Fe$_8$Os$_8$Al$_{28}$Si$_3$ in #3; r2SCAN meta-GGA; cell volume per atom 13.3 Å³ per atom